Formula, System, Method, Remark, Result
ligand-exchange equilibrium [Ce(H2O)8]³⁺ + C2H4NO2⁻ ⇄ [Ce(C2H4NO2)(H2O)6]²⁺ + 2 H2O in aqueous medium, "ligand, in any protonation state: acetohydroxamate", LC-ωPBE-D3(BJ)/SMD//B3LYP-D4 with no outer waters, the same calculation in ωB97M-V/SMD missed its lab check; the method's mean absolute error on like measurements is 10.4 log units, log₁₀ K_bind (25 °C) 15.6
the aqueous equilibrium [Rh(H2O)6]³⁺ + C3H4N2 ⇌ [Rh(C3H4N2)(H2O)5]³⁺ + H2O, "ligand, in any protonation state: imidazole", ωB97M-V/SMD//B3LYP-D4 with 12 explicit outer waters, this method missed its lab check; the method's mean absolute error on like measurements is 2.5 log units, log₁₀ K_bind (25 °C) 11.8; ΔG°_rxn(25 °C) -67.6 kJ mol⁻¹
[V(H2O)6]³⁺(aq) + H3SiO4⁻(aq) ⇌ [V(H3SiO4)(H2O)5]²⁺(aq) + H2O, "ligand, in any protonation state: silicate", ωB97M-V/SMD//B3LYP-D4 with 12 explicit outer waters, this method missed its lab check; the method's mean absolute error on like measurements is 2.5 log units, log₁₀ K_bind (25 °C) 6.7; ΔG°_rxn(25 °C) -38.5 kJ mol⁻¹
displacement of one H2O from [Zn(C2H3O2)2(H2O)4] by C2H3O2⁻ to yield [Zn(C2H3O2)3(H2O)3]⁻ in water, "ligand, in any protonation state: acetate", r2SCAN-D4/SMD//B3LYP-D4 with no outer waters, the same calculation in ωB97M-V/SMD missed its lab check; the method's mean absolute error on like measurements is 10.1 log units, log₁₀ K_bind (25 °C) 4.2
the aqueous equilibrium [Y(C6H4O2)(H2O)7]⁺ + C6H4O2²⁻ ⇌ [Y(C6H4O2)2(H2O)4]⁻ + 3 H2O, "ligand, in any protonation state: catecholate", LC-ωPBE-D3(BJ)/SMD//B3LYP-D4 with no outer waters, the same calculation in ωB97M-V/SMD missed its lab check; the method's mean absolute error on like measurements is 10.4 log units, log₁₀ K_bind (25 °C) 23.3
formation of [Cu(C6H18N4)(H2O)]²⁺ from [Cu(H2O)6]²⁺ and C6H18N4 with release of 5 H2O in aqueous solution, "ligand, in any protonation state: triethylenetetramine", ωB97M-V/SMD//B3LYP-D4 with 12 explicit outer waters, this method missed its lab check; the method's mean absolute error on like measurements is 2.5 log units, log₁₀ K_bind (25 °C) 26.3; ΔG°_rxn(25 °C) -150.0 kJ mol⁻¹
aqueous equilibrium [Ce(C2H5NO2)(OH)(H2O)5]³⁺ + C2H4NO2⁻ ⇌ [Ce(C2H5NO2)2(OH)2(H2O)4]²⁺, "ligand, in any protonation state: glycinate", PBE0-D3(BJ)/SMD//B3LYP-D4 with 12 explicit outer waters, the same calculation in ωB97M-V/SMD missed its lab check; the method's mean absolute error on like measurements is 3.3 log units, log₁₀ K_bind (25 °C) 8.1
aqueous-phase displacement of H2O from the [GaBr(H2O)5]²⁺ ion by Br⁻ to form [GaBr2(H2O)4]⁺, -, ωB97M-V/SMD//B3LYP-D4 with no outer waters, this method missed its lab check; the method's mean absolute error on like measurements is 9.3 log units, log₁₀ K_bind (25 °C) 7.0; ΔG°_rxn(25 °C) -40.1 kJ mol⁻¹